First-principles data

DyNiGa2 (No. 63)
functional: DFT (r2SCAN)
avg. Bader charge (Dy): 1.51 e
avg. Bader charge (Ni): -0.84 e
avg. Bader charge (Ga): -0.34 e

NaBrF2 (P63/mmc)
functional: DFT (r2SCAN)
avg. Bader charge (Na): 0.92 e
avg. Bader charge (Br): 0.43 e
avg. Bader charge (F): -0.67 e

Mg12Ag2Ga5 (No. 12)
functional: DFT (r2SCAN)
avg. Bader charge (Mg): 1.35 e
avg. Bader charge (Ag): -3.15 e
avg. Bader charge (Ga): -1.99 e

Ti2Pt3Zn2 (No. 166)
functional: DFT (r2SCAN)
avg. Bader charge (Ti): 1.61 e
avg. Bader charge (Pt): -1.32 e
avg. Bader charge (Zn): 0.37 e

BiSnSe3 (No. 11)
functional: r²SCAN+rVV10
avg. Bader charge (Bi): 1.10 e
avg. Bader charge (Sn): 1.11 e
avg. Bader charge (Se): -0.74 e

CaSnF6 (No. 149)
functional: DFT (r2SCAN)
avg. Bader charge (Ca): 1.72 e
avg. Bader charge (Sn): 2.86 e
avg. Bader charge (F): -0.76 e

NaCuMgF6 (No. 149)
functional: DFT (r2SCAN)
avg. Bader charge (Na): 0.92 e
avg. Bader charge (Cu): 1.75 e
avg. Bader charge (Mg): 1.79 e
avg. Bader charge (F): -0.74 e

CaGeSi (C2/m)
functional: DFT (r2SCAN)
avg. Bader charge (Ca): 1.37 e
avg. Bader charge (Ge): -0.79 e
avg. Bader charge (Si): -0.58 e

Ca3Pd4Si4 (No. 217)
functional: DFT (r2SCAN)
avg. Bader charge (Ca): 1.40 e
avg. Bader charge (Pd): -1.15 e
avg. Bader charge (Si): 0.10 e

TiTa4Nb (No. 164)
functional: DFT (r2SCAN)
avg. Bader charge (Ti): 1.02 e
avg. Bader charge (Ta): -0.26 e
avg. Bader charge (Nb): 0.03 e

URuGa5 (No. 123)
functional: DFT (r2SCAN)
avg. Bader charge (U): 1.24 e
avg. Bader charge (Ru): -0.94 e
avg. Bader charge (Ga): -0.06 e

Cs2Cu2ThSe4 (No. 12)
functional: r²SCAN+rVV10
avg. Bader charge (Cs): 0.77 e
avg. Bader charge (Cu): 0.35 e
avg. Bader charge (Th): 2.19 e
avg. Bader charge (Se): -1.11 e

SrCu2BS4 (No. 121)
functional: DFT (r2SCAN)
avg. Bader charge (Sr): 1.52 e
avg. Bader charge (Cu): 0.58 e
avg. Bader charge (B): 1.66 e
avg. Bader charge (S): -1.08 e

Ag2Au2Zn3 (No. 12)
functional: DFT (r2SCAN)
avg. Bader charge (Ag): 0.01 e
avg. Bader charge (Au): -0.66 e
avg. Bader charge (Zn): 0.43 e

Sc4Ru2GaSn (No. 166)
functional: DFT (r2SCAN)
avg. Bader charge (Sc): 1.48 e
avg. Bader charge (Ru): -1.81 e
avg. Bader charge (Ga): -1.12 e
avg. Bader charge (Sn): -1.19 e

LaNiGaN (No. 129)
functional: DFT (r2SCAN)
avg. Bader charge (La): 1.78 e
avg. Bader charge (Ni): -0.34 e
avg. Bader charge (Ga): 0.29 e
avg. Bader charge (N): -1.73 e

YbOs2Si2 (I4/mmm)
functional: DFT (r2SCAN)
avg. Bader charge (Yb): 1.56 e
avg. Bader charge (Os): -1.49 e
avg. Bader charge (Si): 0.71 e

TlLuBeS3 (No. 63)
functional: DFT (r2SCAN)
avg. Bader charge (Tl): 0.69 e
avg. Bader charge (Lu): 1.98 e
avg. Bader charge (Be): 1.67 e
avg. Bader charge (S): -1.45 e

Sc10In3Sb3 (P-62m)
functional: DFT (r2SCAN)
avg. Bader charge (Sc): 1.29 e
avg. Bader charge (In): -2.22 e
avg. Bader charge (Sb): -2.06 e

Pd13Ga2 (No. 2)
functional: DFT (r2SCAN)
avg. Bader charge (Pd): -0.11 e
avg. Bader charge (Ga): 0.74 e

NaSr2BiS4 (Imma)
functional: r²SCAN+rVV10
avg. Bader charge (Na): 0.86 e
avg. Bader charge (Sr): 1.51 e
avg. Bader charge (Bi): 1.39 e
avg. Bader charge (S): -1.32 e

AgHgI (No. 6)
functional: r²SCAN+rVV10
avg. Bader charge (Ag): 0.33 e
avg. Bader charge (Hg): 0.01 e
avg. Bader charge (I): -0.34 e

Hf4TaRu5 (No. 123)
functional: DFT (r2SCAN)
avg. Bader charge (Hf): 1.57 e
avg. Bader charge (Ta): 1.22 e
avg. Bader charge (Ru): -1.50 e

Zr2TiInO (No. 123)
functional: DFT (r2SCAN)
avg. Bader charge (Zr): 1.03 e
avg. Bader charge (Ti): 0.85 e
avg. Bader charge (In): -1.36 e
avg. Bader charge (O): -1.55 e